First-principles data

compound  case  functional  remark  result
pristine (-111) facet of m-ZrO2  surface Zr atom (bonded to 6 O, and to F and C of the adsorbate; 1.2 Å below the adsorbate-free surface's top heavy atom) beside reacted hexafluorobutadiene (split into C4F4 (on O and Zr) and 2 × F (on Zr)), at a coverage of 0.75/nm²  HSE06 ΔSCF on r²SCAN+rVV10 geometries  its lab check passed, but had no case like this; its calibration, in a metal, may not carry over; other products may be lower; less sure for a transition metal in a compound  BE(Zr 3d5/2) relative to E_vac of the surface prior to adsorption (single-line experimental calibration) 186.79 eV
wurtzite-structure GaN containing 4.17 at.% zinc and 2.08 at.% niobium relative to total cations  zero pressure, single Ga45Zn2NbN48 SQS realization, lowest switching path found with all atoms free to move independently, 48 f.u.  DFT-LDA  not checked against measurements  ferroelectric switching barrier 117.1 meV per formula unit
Pt(111)/amorphous ZrO2/Pt(111) MIM structure  at interface 1  r²SCAN  one small model of the interface; the same calculation in HSE06 failed its lab check  electron Schottky barrier height at the metal/oxide interface 2.41 eV
surface dissociation step Al(CH3)2Cl* + * → Al(CH3)2* + Cl* on Al/Sc-terminated Al3Sc(111)  -  optB88-vdW//rev-vdW-DF2  the same calculation in rev-vdW-DF2 missed its lab check; no saddle, as the path falls straight to the products  Ea along the proposed path (from the adsorbed reactant) 0.13 eV; highest energy on the proposed pathway, relative to the vapor-phase reactant -1.35 eV
O interstitial at a (113) twin boundary in C54-phase TiSi2  coverage of 2.79 solute atoms per nm², with c the longest axis and a the shortest  PBEsol + Landauer transport  the same calculation in r2SCAN missed its lab check on pure metals' clean boundaries; may not be converged  excess specific resistance relative to the clean boundary 0.5 fΩ m²; specific resistance (resistance × area) 2.16 fΩ m²; 1 − T̄ (T̄ = mean electron transmission probability) 56.4 %; G/A (Landauer) 0.2616 ×10¹⁵ S/m²
conversion of adsorbed CH2C(O)CHC(CH2)O and adsorbed oxygen into adsorbed CH2C(O)CHC(CH)O and adsorbed OH on Mo(111)  -  RPBE//rev-vdW-DF2  -  activation barrier from reactants adsorbed at infinite separation 1.28 eV
near-interface O vacancy in HfO2/Si(001)  interface no. 2, lower (001) face of Si/amorphous HfO2, 5.2 Å from the interface into the HfO2, site coordinated by 3 Hf  HSE  one site in one model; one charge is only metastable; the glass itself may hold the carrier; this method missed its lab check  vertical charge transition level above the Si VBM (charge 0 → +1) 0.15 eV; Franck-Condon relaxation energy in charge state +1 after the vertical transition from 0 0.98 eV; ΔQ = (Σ mi ΔR_i²)^½ between charge states +1 and 0 4.2 amu^½ Å
amorphous InGaZnO4 with a low mass density of 5.53 g cm⁻³  O atom (neighbours Zn at 1.90 Å (which has 4 O), Ga at 1.95 Å (5 O), Zn at 1.98 Å (4 O), In at 2.32 Å (6 O)), melt-quench model no. 1, without defects, 1 eV smearing, energy calibration from the experimental ZnO peak position  LAK with a full core hole on r²SCAN geometries  not checked against measurements; a learned potential made the glass  O K-edge σ_abs at peak 1 of 3 1.23 Mb; O K-edge absorption cross section at the 2nd of 3 peaks 0.81 Mb; photoabsorption cross-section σ at the 3rd of 3 O K-edge peaks 0.43 Mb
an isolated pair of neutral B and Cs atoms  lowest electronic state found, relative to the separate atoms  scalar-relativistic ωB97M-V  not checked against measurements  E_int at R = 0.2 Å 5259.7 eV; E_int at R = 0.25 Å 3274.6 eV; E_int at R = 0.3 Å 2162.3 eV; E_int at R = 0.35 Å 1509.5 eV; E_int at R = 0.4 Å 1098.9 eV; E_int at R = 0.5 Å 619.8 eV
gas-phase dissociation Ge(CH2Ph)Cl3 → Ge(CH2Ph)Cl2 + Cl  -  ωB97M-V//ωB97X-D3(BJ)  not checked against measurements  dissociation energy at 0 K 3.97 eV
SiCl3I adsorbed at the Si-terminated (011) face of MnP-structured RhSi, with axes b < a < c  -  rev-vdW-DF2  -  change in zero-point energy upon adsorption 0.01 eV; sum of net atomic Bader charges over the adsorbate 0.00 e; work-function difference between the surface with and without the adsorbate, one adsorbate per 1.58 nm² -0.18 eV; highest adsorbate normal-mode frequency (harmonic approximation) 571 cm-1
Cl-doped β-Ga2O3 (C2/m, 1.67% of O sites substituted, 9.5×10²⁰ cm⁻³)  periodic array of neutral dopants, site beside 3 Ga (1 of them tetrahedral), at the undoped r2SCAN lattice, no spin-orbit coupling  TASK on r²SCAN geometries  not checked against measurements  Fermi level position with respect to the conduction band edge (EF − Ec) 0.966 eV